DFT results

At the r2SCAN meta-GGA level, Ga substituting for Cd in CdZn2S3 (space group Imm2) (1 in 5) shows a substitution energy of 1.46 eV.
According to r2SCAN meta-GGA, the (001) surface of LaIr4Ge6 (space group I-42m) (8.9 Å film) has a computed bandgap of 0.00 eV.